Within PET-OMAD-S (machine-learned potential), YTi2S4I [P4/mmm] is found to have a bulk modulus B0 of 60 GPa.
a tetragonal CuTiHf(110) slab [I4mm] (10.7 Å thick layer) was studied in HISS, where its E_vac − EF equals 4.10 eV.